At the r2SCAN level, Hg on the In site in bixbyite indium oxide (on In bonded to 6 O at 2.19 Å on average, magnetization 1 μB per cell at charge 0 and 0 μB per cell at charge -1) (remark: the host also self-traps holes; from an extrapolated curve; such barriers missed their lab check, and real ones can be far lower) shows a classical hole trapping barrier from configuration-coordinate potential energy curves, defect charge -1 before capture of 0.10 eV.